According to r²SCAN, Ca3Pt3Ga8 intermetallic [C2/m] has a reflectance at 450 nm of 56 %, a reflectance at 550 nm of 60 %, a reflectance at 633 nm of 59 % and a reflectance at 650 nm of 59 %. According to r²SCAN, Fe2TaIn intermetallic [Fm-3m] has a reflectance at 450 nm of 47 %, a reflectance at 550 nm of 46 %, a reflectance at 633 nm of 51 % and a reflectance at 650 nm of 52 %. According to r²SCAN, Ca6Ag5Bi intermetallic [Immm] has a reflectance at 450 nm of 53 %, a reflectance at 550 nm of 55 %, a reflectance at 633 nm of 55 % and a reflectance at 650 nm of 55 %. According to r²SCAN, lanthanum gold zinc germanide (LaAuZn2Ge) [Imm2] has a reflectance at 450 nm of 53 %, a reflectance at 550 nm of 52 %, a reflectance at 633 nm of 50 % and a reflectance at 650 nm of 51 %. At the r²SCAN level, Ti2PtAs2 [P63/mmc] shows a reflectance at 450 nm of 38 %, a reflectance at 550 nm of 49 %, a reflectance at 633 nm of 51 % and a reflectance at 650 nm of 51 %. At the r²SCAN level, Ta6WRh intermetallic [I4/mmm] shows a reflectance at 450 nm of 55 %, a reflectance at 550 nm of 58 %, a reflectance at 633 nm of 61 % and a reflectance at 650 nm of 62 %. At the r²SCAN level, calcium rhodium palladium arsenide (Ca2Rh4PdAs3) [P-4m2] shows a reflectance at 450 nm of 48 %, a reflectance at 550 nm of 50 %, a reflectance at 633 nm of 57 % and a reflectance at 650 nm of 58 %. According to r²SCAN, Zr2Zn2In intermetallic [P4/mbm] has a reflectance at 450 nm of 50 %, a reflectance at 550 nm of 50 %, a reflectance at 633 nm of 52 % and a reflectance at 650 nm of 52 %. At the r²SCAN level, V3Co5 [Cmmm] shows a reflectance at 450 nm of 56 %, a reflectance at 550 nm of 55 %, a reflectance at 633 nm of 56 % and a reflectance at 650 nm of 56 %. At the r²SCAN level, Mn5Rh intermetallic [Cmmm] shows a reflectance at 450 nm of 53 %, a reflectance at 550 nm of 54 %, a reflectance at 633 nm of 54 % and a reflectance at 650 nm of 54 %. According to r²SCAN, TaMoCo4 intermetallic [F-43m] has a reflectance at 450 nm of 58 %, a reflectance at 550 nm of 58 %, a reflectance at 633 nm of 59 % and a reflectance at 650 nm of 59 %. At the r²SCAN level, Ag2V3TeS6 [Amm2] shows a reflectance at 450 nm of 37 %, a reflectance at 550 nm of 41 %, a reflectance at 633 nm of 44 % and a reflectance at 650 nm of 45 %. According to r²SCAN, scandium rhodium zinc silicide (Sc2Rh5ZnSi2) [P4/mbm] has a reflectance at 450 nm of 45 %, a reflectance at 550 nm of 54 %, a reflectance at 633 nm of 59 % and a reflectance at 650 nm of 60 %. According to r²SCAN, Ca2MgGa3 intermetallic [Cm] has a reflectance at 450 nm of 59 %, a reflectance at 550 nm of 60 %, a reflectance at 633 nm of 60 % and a reflectance at 650 nm of 59 %. According to r²SCAN, YAl2 [P63/mmc] has a reflectance at 450 nm of 57 %, a reflectance at 550 nm of 60 %, a reflectance at 633 nm of 59 % and a reflectance at 650 nm of 58 %. At the r²SCAN level, FeNi6Cu [P4/mmm] shows a reflectance at 450 nm of 66 %, a reflectance at 550 nm of 67 %, a reflectance at 633 nm of 70 % and a reflectance at 650 nm of 70 %.